When ordered Cd0.5Hg0.5S0.5Te0.5 [No. 156] is calculated with Stillinger-Weber (force field), the V/N is 29.1 Å3/atom. We ran r2SCAN meta-GGA on ordered Ga0.25In0.75N [No. 215] and found that its V/N is 14.4 Å3/atom. When SnGe3O8 [Cmmm] (+2.4% uniaxial strain along [010]) is calculated with PET-OMat-S (machine-learned potential), the V/N is 10.7 Å3/atom. When ZnIn2Se2Te2 [No. 5] is calculated with DFT (PBEsol), the V/N is 29.8 Å3/atom. We ran DFT (PBEsol) on TlBiBr4 [Cmmm] and found that its electron effective mass is 0.37 m0. When MnFe2Co [No. 47] is calculated with MEAM (force field) (remark: without LO-TO splitting), the highest-frequency Γ mode without LO–TO splitting is 307 cm-1. When ordered Mg0.5Zn0.5O [No. 166] (under biaxial strain of +1% in the (0001) plane) is calculated with DFT (PBE) (remark: without LO-TO splitting), the highest-frequency Γ mode without LO–TO splitting is 513 cm-1. When Hf2CuAl3 [No. 8] (under biaxial strain of -3% in the (001) plane) is calculated with PET-MAD-S 1.6 (machine-learned potential), the strain energy is 26.04 meV per atom and the average of the two in-plane principal stresses (tension taken as positive) is -8.598 GPa. When AuPd3Sn4 [No. 12] is calculated with MACE-MPA-0 (machine-learned potential), the softest optical mode frequency at q = 0 (negative if unstable) is 52.07 cm-1. When TiSe2 [No. 164] (in the HfSe2 lattice) is calculated with LDA (VWN)+SOC, the avg. Fermi velocity v_F is 2.656 10⁵ m/s. When In3N2As [Imm2] (-2% biaxial strain in the (001) plane) is calculated with DFT (PBEsol), the a-axis lattice constant is 3.659 Å, the lattice parameter b is 11.14 Å, the length of lattice vector c is 5.493 Å, the mass density is 6.638 g/cm^3, the ⟨d_NN⟩ is 2.233 Å and the minimum first-shell coordination distance d_min of As is 2.579 Å. We ran PET-OMat-S (machine-learned potential) on RuCo3NiSi10 [No. 8] (-1% [010] uniaxial strain) and found that its V/N is 13.3 Å3/atom. We ran PET-OMat-S (machine-learned potential) on CoP [Fm-3m] and found that its formation energy per atom is -0.07 eV atom⁻¹. Experimentally, CoP (Pnma) has a formation enthalpy of -34 kcal/mol, or -0.737 eV/atom (298 K). When CaPbNb2O6 [Amm2] is calculated with DFT (PBEsol), the longest Ca bond length in the first coordination shell is 3.098 Å. When Ti4CN2 [No. 139] is calculated with PET-MAD-S 1.6 (machine-learned potential), the softest optical mode frequency at q = 0 (negative if unstable) is 233.9 cm-1. When GeSiS4 [I-4] is calculated with DFT-LDA (remark: doubtful), the directionally averaged hole effective mass (harmonic mean) is 1.010 m0.